First-principles data

* methylated amorphous SiO2 (a model of SiOCH), with 2.8 Si-CH3 and 1.4 OH per nm², reaction Ru(tmm)(CO)3 → Ru(tmm)(CO)2* + CO (Ru(tmm)(CO)3 = tricarbonyl(trimethylenemethane)ruthenium) at a full inhibitor layer of acetic acid (bound by AcOH + OH* → C2H3O2* + H2O; 0.7 per nm²), 1.45 nm² cell: optB88-vdW//r2SCAN+rVV10 (remark: not checked against measurements; an unconfirmed saddle; one patch of a glass that a learned potential made; the slab may have a lower form) transition-state energy (relative to the separated reactants) 0.97 eV, activation barrier (from the adsorbed state) 1.65 eV, shift of the transition-state energy by the inhibitor (inhibited less uninhibited surface, each at its best site) 0.02 eV
* a-Al2O3 slab with 7.2 surface OH per nm², reaction O-H* + Hf(MeCp)2Me(OMe) → O-Hf(MeCp)2Me* + MeOH (Hf(MeCp)2Me(OMe) = methoxo(methyl)bis(methylcyclopentadienyl)hafnium), 2.22 nm² cell: optB88-vdW//r2SCAN+rVV10 (remark: r2SCAN+rVV10 missed its lab check on barriers; a lower path may exist; one patch of a glass that a learned potential made; the slab has a lower form) transition-state energy (relative to the separated reactants) -0.88 eV
* bare W(110), reaction HfCp(NMe2)3 → Hf(C5H5)(NMe2)2* + NMe2* (HfCp(NMe2)3 = (cyclopentadienyl)tris(dimethylamido)hafnium) at a full inhibitor layer of 1-hexyne (bound by BuCCH → C6H9* + ½ H2; 5.4 per nm²), 1.48 nm² cell: r2SCAN+rVV10 (remark: not checked against measurements; from a constrained structure, not a true saddle) transition-state energy (relative to the separated reactants) 9.34 eV, activation barrier (from the adsorbed state) 9.98 eV, shift of the transition-state energy by the inhibitor (inhibited less uninhibited surface, each at its best site) 12.30 eV
* clean Ru(0001) surface, reaction Hf(NEtMe)4 → Hf(NEtMe)3* + NEtMe* (Hf(NEtMe)4 = tetrakis(ethylmethylamido)hafnium) at a full inhibitor layer of ethanol (bound by EtOH → C2H5O* + ½ H2; 5.7 per nm²), 1.57 nm² cell: rev-vdW-DF2//r2SCAN+rVV10 (remark: not checked against measurements; an unconfirmed saddle; the inhibitors move aside, over an unknown barrier) transition-state energy (relative to the separated reactants) 2.00 eV, activation barrier (from the adsorbed state) 2.60 eV, shift of the transition-state energy by the inhibitor (inhibited less uninhibited surface, each at its best site) 4.31 eV
* NH2/NH-terminated β-Si3N4(0001) (6.0 NH2 nm⁻², 6.0 NH nm⁻²), reaction N-H* + SiHCl3 → N-SiHCl2* + HCl (first ligand exchange), 1.50 nm² cell: HSE06-D3(BJ)//r2SCAN+rVV10 (remark: r2SCAN+rVV10 missed its lab check on barriers; a lower path may exist) transition-state energy (relative to the separated reactants) -0.41 eV, reverse barrier (from the adsorbed products) 0.54 eV
* clean (100) surface of TiN, reaction SiMe2(NMe2)2 → SiMe2(NMe2)* + NMe2* (dissociative adsorption), 1.16 nm² cell: rev-vdW-DF2//r2SCAN+rVV10 (remark: r2SCAN+rVV10 missed its lab check on barriers; crowded by its periodic images) transition-state energy (relative to the separated reactants) -0.72 eV, reverse barrier 0.18 eV
* bare Mo(110), reaction MoO2Cl2 → MoO2Cl2* (between the inhibitors) at a full inhibitor layer of pivalic acid (bound by tBuCOOH → C5H9O* + O* + ½ H2; 2.6 per nm²), 1.54 nm² cell: optB88-vdW//r2SCAN+rVV10 (remark: not checked against measurements; the inhibitors move aside, over an unknown barrier; the top may be a constrained point on the way into the layer) transition-state energy (relative to the separated reactants) -0.14 eV, activation barrier (from the adsorbed state) 0.39 eV